Calculated properties

When aqueous [Cu(H3SiO4)2]⁻ (linear, singlet, ligand bound by 2 O, protonated at O ×6; ligand, in any protonation state: silicate) is calculated with ωB97M-V/SMD//B3LYP-D4 with no outer waters, the HOMO energy is -8.728 eV, the LUMO energy (may be a diffuse state) is 0.544 eV, the continuum solvation energy is -297.4 kJ/mol and the dipole moment (about the center of mass) is 5.31 D.

When the [Co(C2H5O7P2)(H2O)3] species in an aqueous medium (octahedral, quintet, ligand bound by 1 alcohol O and 2 phosphoryl O, protonated at phosphoryl O ×2; ligand, in any protonation state: 1-hydroxyethane-1,1-diphosphonate) is calculated with ωB97M-V/SMD//B3LYP-D4 with no outer waters (remark: a ligand is largely a radical, so the oxidation state is only formal), the HOMO energy is -9.551 eV, the LUMO energy (may be a diffuse state) is -2.304 eV, the continuum solvation energy is -260.0 kJ/mol and the dipole moment is 22.30 D.

When aqueous [Sn(C3H4N2)2(H2O)2]²⁺ (distorted seesaw, singlet, ligand bound by 2 ring N, protonated at ring N ×2; ligand, in any protonation state: imidazole) is calculated with ωB97M-V/SMD//B3LYP-D4 with no outer waters, the HOMO energy is -9.473 eV, the LUMO energy (may be a diffuse state) is 0.639 eV, the continuum solvation energy is -768.5 kJ/mol and the dipole moment (about the center of mass) is 9.45 D.

When the [Sn(C6H4O2)2(H2O)2] species in an aqueous medium (distorted octahedral, singlet, ligand bound by 4 phenolic O; ligand, in any protonation state: catecholate) is calculated with ωB97M-V/SMD//B3LYP-D4 with no outer waters, the HOMO energy is -7.944 eV, the LUMO energy (may be a diffuse state) is 0.238 eV, the continuum solvation energy is -183.9 kJ/mol and the dipole moment is 14.76 D.

When the aqueous [Ca(C6H4O2)(OH)(H2O)5]⁻ ion (distorted dodecahedral, singlet, ligand bound by 2 phenolic O; ligand, in any protonation state: catecholate) is calculated with ωB97M-V/SMD//B3LYP-D4 with no outer waters, the HOMO energy is -6.977 eV, the LUMO energy (may be a diffuse state) is 0.615 eV, the continuum solvation energy is -297.8 kJ/mol and the dipole moment (about the center of mass) is 7.40 D.

We ran ωB97M-V/SMD//B3LYP-D4 with no outer waters on the [MoO(C6H4O2)(C6H5O2)2] species in an aqueous medium (distorted octahedral, singlet, ligand bound by 4 phenolic O and 1 phenolic OH, protonated at coordinated phenolic O and phenolic O; ligand, in any protonation state: catecholate) and found that its HOMO energy is -8.245 eV, its LUMO energy (may be a diffuse state) is -1.537 eV, its continuum solvation energy is -69.4 kJ/mol and its dipole moment is 10.29 D.

We ran ωB97M-V/SMD//B3LYP-D4 with no outer waters on [CeBr(H2O)8]3+ in water (tricapped trigonal prismatic, singlet) and found that its HOMO energy is -10.251 eV, its LUMO energy (may be a diffuse state) is -3.311 eV, its continuum solvation energy is -1869.9 kJ/mol and its dipole moment (about the center of mass) is 21.64 D.

When the aqueous [Sr(C2HO4)(H2O)6]⁺ ion (dodecahedral, singlet, ligand bound by 2 carboxyl O, protonated at carboxyl O; ligand, in any protonation state: oxalate) is calculated with ωB97M-V/SMD//B3LYP-D4 with no outer waters, the HOMO energy is -10.245 eV, the LUMO energy (may be a diffuse state) is 0.334 eV, the continuum solvation energy is -394.4 kJ/mol and the dipole moment (about the center of mass) is 20.71 D.

We ran ωB97M-V/SMD//B3LYP-D4 with no outer waters on aqueous [WO2(C6H4O2)2]²⁻ (distorted octahedral, singlet, ligand bound by 4 phenolic O; ligand, in any protonation state: catecholate) and found that its HOMO energy is -7.484 eV, its LUMO energy (may be a diffuse state) is 0.975 eV, its continuum solvation energy is -730.3 kJ/mol and its dipole moment (about the center of mass) is 6.46 D.

We ran ωB97M-V/SMD//B3LYP-D4 with no outer waters on the [Sb(H3SiO4)2(OH)(H2O)] species in an aqueous medium (seesaw, singlet, ligand bound by 2 O, protonated at O ×6; ligand, in any protonation state: silicate) and found that its HOMO energy is -10.340 eV, its LUMO energy (may be a diffuse state) is 0.595 eV, its continuum solvation energy is -156.4 kJ/mol and its dipole moment is 11.33 D.

When the aqueous species Hf(C6H4O2)(H2O)6²⁺ (dodecahedral, singlet, ligand bound by 2 phenolic O; ligand, in any protonation state: catecholate) is calculated with ωB97M-V/SMD//B3LYP-D4 with no outer waters, the HOMO energy is -7.919 eV, the LUMO energy (may be a diffuse state) is 0.359 eV, the continuum solvation energy is -982.2 kJ/mol and the dipole moment (about the center of mass) is 23.93 D.

We ran ωB97M-V/SMD//B3LYP-D4 with no outer waters on the aqueous [Mg(C6H5O7)(OH)(H2O)2]²⁻ ion (octahedral, singlet, ligand bound by 1 alcohol OH and 2 carboxyl O, protonated at coordinated alcohol O; ligand, in any protonation state: citrate) and found that its HOMO energy is -9.443 eV, its LUMO energy (may be a diffuse state) is 0.711 eV, its continuum solvation energy is -847.1 kJ/mol and its dipole moment (about the center of mass) is 9.54 D.

When the aqueous species Au(C2H6NO)(H2O)2²⁺ (square planar, singlet, ligand bound by 1 alcohol O and 1 amine N; ligand, in any protonation state: ethanolamine) is calculated with ωB97M-V/SMD//B3LYP-D4 with no outer waters, the HOMO energy is -10.742 eV, the LUMO energy (may be a diffuse state) is -1.748 eV, the continuum solvation energy is -950.6 kJ/mol and the dipole moment (about the center of mass) is 8.64 D.

When the aqueous species Bi(C2H7NO)(OH)(H2O)3²⁺ (pentagonal pyramidal, singlet, ligand bound by 1 alcohol OH and 1 amine N, protonated at coordinated alcohol O; ligand, in any protonation state: ethanolamine) is calculated with ωB97M-V/SMD//B3LYP-D4 with no outer waters, the HOMO energy is -10.523 eV, the LUMO energy (may be a diffuse state) is 0.532 eV, the continuum solvation energy is -886.1 kJ/mol and the dipole moment (about the center of mass) is 5.56 D.

We ran ωB97M-V/SMD//B3LYP-D4 with no outer waters on the aqueous species Ce(C2H4NO2)(H2O)6²⁺ (dodecahedral, doublet, ligand bound by 1 O on N and 1 carbonyl O, protonated at amide N; ligand, in any protonation state: acetohydroxamate) and found that its HOMO energy is -8.628 eV, its LUMO energy (may be a diffuse state) is 0.242 eV, its continuum solvation energy is -899.5 kJ/mol and its dipole moment (about the center of mass) is 12.74 D.

When the aqueous [Cr(H3SiO4)2(H2O)4]⁺ ion (octahedral, quartet, ligand bound by 2 O, protonated at O ×6; ligand, in any protonation state: silicate) is calculated with ωB97M-V/SMD//B3LYP-D4 with no outer waters, the HOMO energy is -10.230 eV, the LUMO energy (may be a diffuse state) is 0.347 eV, the continuum solvation energy is -411.4 kJ/mol and the dipole moment (about the center of mass) is 17.98 D.